## VAu$_4$ [C2/m, No. 12]
PBEsol results
crystal density: 17.02 g/cc
average nearest-neighbour interatomic distance: 2.798 Å
a-axis length: 9.069 Å
length of lattice vector b: 3.975 Å
lattice constant c: 6.408 Å
lattice parameter β (conventional cell): 134.9 °

## LaCuAlSi$_2$ [I4mm, No. 107]
r2SCAN results
crystal density: 5.152 g/cc
average nearest-neighbour interatomic distance: 2.594 Å
a-axis length: 4.347 Å
lattice constant c: 9.740 Å
average nearest-neighbor distance at the 5-coordinate Cu site: 2.429 Å

## Ba$_2$Rh$_4$Ga$_2$AsP [Amm2, No. 38]
r2SCAN results
crystal density: 7.348 g/cc
average nearest-neighbour interatomic distance: 2.563 Å
a-axis length: 5.868 Å
length of lattice vector b: 5.868 Å
lattice constant c: 12.23 Å
average distance from As to its 4 nearest neighbors: 2.422 Å

## Al2NP [Pmn21]
r2SCAN results
crystal density: 2.802 g/cc
average nearest-neighbour interatomic distance: 2.017 Å
a-axis length: 3.428 Å
length of lattice vector b: 6.177 Å
lattice constant c: 5.537 Å
average distance from the Al site to its first coordination shell: 1.981 Å

## HgIn$_2$Te$_4$ [P$\bar{4}$2m, No. 111]
HSE06 results
crystal density: 6.169 g/cc
average nearest-neighbour interatomic distance: 2.821 Å
a-axis length: 6.273 Å
lattice constant c: 6.436 Å
average distance from Te to its 3 nearest neighbors: 2.826 Å
lab value: HgIn2Te4 (phase not stated): density = 6.3 g/cm³ (defect chalcopyrite structure uncertain)

## In2SbTe [P4/mmm]
PBEsol results
crystal density: 7.042 g/cc
average nearest-neighbour interatomic distance: 3.029 Å
a-axis length: 4.318 Å
lattice constant c: 6.058 Å
average nearest-neighbor distance at the 6-coordinate In site: 3.045 Å

## Cd$_3$Hg$_3$Se$_2$Te$_3$S [Cm, No. 8]
r2SCAN results
crystal density: 6.635 g/cc
average nearest-neighbour interatomic distance: 2.683 Å
a-axis length: 16.55 Å
length of lattice vector b: 4.472 Å
lattice constant c: 10.62 Å
lattice parameter β (conventional cell): 105.7 °

## ScLiSe$_2$ [R3m, No. 160]
r2SCAN results
crystal density: 3.828 g/cc
average nearest-neighbour interatomic distance: 2.573 Å
a-axis length: 3.875 Å
lattice constant c: 21.00 Å
average nearest-neighbor distance at the 4-coordinate Li site: 2.610 Å

## MgCu2In [P4/mmm]
r2SCAN results
crystal density: 7.011 g/cc
average nearest-neighbour interatomic distance: 2.739 Å
a-axis length: 4.359 Å
lattice constant c: 3.318 Å
average nearest-neighbor distance at the 8-coordinate Cu site: 2.739 Å

## TiCuPt [P63/mmc]
r2SCAN results
crystal density: 11.58 g/cc
average nearest-neighbour interatomic distance: 2.567 Å
a-axis length: 4.412 Å
lattice constant c: 5.212 Å
average nearest-neighbor distance at the 14-coordinate Cu site: 2.825 Å

## rock-salt PbSe [Fm-3m]
r2SCAN results
crystal density: 8.064 g/cc
average nearest-neighbour interatomic distance: 3.089 Å
a-axis length: 6.177 Å
average nearest-neighbor distance at the 4-coordinate Pb site: 3.089 Å
lab value: density = 8.26 g/cm³ (rock salt), a = 6.117 Å (NaCl type, 300 K)

## RuIr$_7$ [Fm$\bar{3}$m, No. 225]
r2SCAN results
crystal density: 21.29 g/cc
average nearest-neighbour interatomic distance: 2.712 Å
a-axis length: 7.671 Å
average nearest-neighbor distance at the 12-coordinate Ir site: 2.712 Å

## TaTiVN$_3$ [P$\bar{6}$, No. 174]
r2SCAN results
crystal density: 8.573 g/cc
average nearest-neighbour interatomic distance: 2.009 Å
a-axis length: 5.053 Å
lattice constant c: 2.819 Å
average nearest-neighbor distance at the 3-coordinate Ti site: 1.960 Å

## LiHg$_2$TlSe$_2$S$_2$ [C2, No. 5]
r2SCAN results
crystal density: 6.517 g/cc
average nearest-neighbour interatomic distance: 2.511 Å
a-axis length: 13.32 Å
length of lattice vector b: 5.975 Å
lattice constant c: 5.972 Å
lattice parameter β (conventional cell): 116.5 °

## ordered Hf$_{1.75}$Ti$_{0.25}$N [Imm2, No. 44]
r2SCAN results
crystal density: 12.48 g/cc
average nearest-neighbour interatomic distance: 2.186 Å
a-axis length: 6.447 Å
length of lattice vector b: 7.533 Å
lattice constant c: 7.413 Å
average distance from Ti to its 3 nearest neighbors: 2.142 Å

## NaCdPTe$_4$ [I$\bar{4}$, No. 82]
r2SCAN results
crystal density: 4.208 g/cc
average nearest-neighbour interatomic distance: 2.607 Å
a-axis length: 7.226 Å
lattice constant c: 10.23 Å
average distance from the Te site to its first coordination shell: 2.468 Å

## Cs3Rb3H3Br2Cl [Cm]
r2SCAN results
crystal density: 3.221 g/cc
average nearest-neighbour interatomic distance: 3.199 Å
a-axis length: 8.099 Å
length of lattice vector b: 14.02 Å
lattice constant c: 8.208 Å
lattice parameter β (conventional cell): 109.2 °

## Pb3SnSeS3 [Cm]
r2SCAN results
crystal density: 7.044 g/cc
average nearest-neighbour interatomic distance: 2.890 Å
a-axis length: 14.07 Å
length of lattice vector b: 4.227 Å
lattice constant c: 7.377 Å
lattice parameter β (conventional cell): 100.4 °

## PbYAgS$_2$Se [Cmcm, No. 63]
HSE06 results
crystal density: 6.266 g/cc
average nearest-neighbour interatomic distance: 2.646 Å
a-axis length: 4.025 Å
length of lattice vector b: 13.40 Å
lattice constant c: 10.75 Å
average nearest-neighbor distance at the 10-coordinate Pb site: 3.306 Å

## LaScAsTe [R3m]
r2SCAN results
crystal density: 5.892 g/cc
average nearest-neighbour interatomic distance: 2.883 Å
a-axis length: 4.151 Å
lattice constant c: 21.89 Å
average nearest-neighbor distance at the 6-coordinate La site: 3.163 Å

## Nb$_2$Ni [C2/m, No. 12]
r2SCAN results
crystal density: 8.796 g/cc
average nearest-neighbour interatomic distance: 2.610 Å
average distance from Ni to its 8 nearest neighbors: 2.679 Å

## RbH$_2$SI [Pmma, No. 51]
r2SCAN results
crystal density: 2.457 g/cc
average nearest-neighbour interatomic distance: 2.075 Å
a-axis length: 10.02 Å
length of lattice vector b: 5.194 Å
lattice constant c: 6.401 Å
average distance from S to its 2 nearest neighbors: 1.354 Å

## TaNbCo$_4$B$_4$ [Cmmm, No. 65]
r2SCAN results
crystal density: 9.654 g/cc
average nearest-neighbour interatomic distance: 2.069 Å
a-axis length: 4.751 Å
length of lattice vector b: 8.428 Å
lattice constant c: 4.749 Å
average distance from Nb to its 16 nearest neighbors: 2.621 Å

## CoPSe [P2$_1$3, No. 198]
HSE06 results
crystal density: 6.517 g/cc
average nearest-neighbour interatomic distance: 2.274 Å
a-axis length: 5.563 Å
average nearest-neighbor distance at the 6-coordinate Co site: 2.319 Å
lab value: CoPSe (pyrite type, high-pressure modification, Pa-3): density = 6.29 g/cm³ (298 K, X-ray density)